Calculated properties

DD-RSH-CAM run on α-alumina, Cr interstitial (Crᵢ) (remark: a lower state may be missing; a further charge may be stable; this method missed its lab check) finished: lowest charge state that is stable = 0.00 e
r²SCAN run on polar Pca2₁ Hf₀.₅Zr₀.₅O₂ containing Sc on 6.25% of cation sites together with compensating O-site vacancies on 1.56% of O sites, fully relaxed, one Hf₁₅Zr₁₅Sc₂O₆₃ SQS, lowest unconstrained polarization switching pathway found for 32 f.u. (remark: not checked against measurements; its saddle is one of uniform reversal) finished: polarization switching barrier = 45.1 meV per formula unit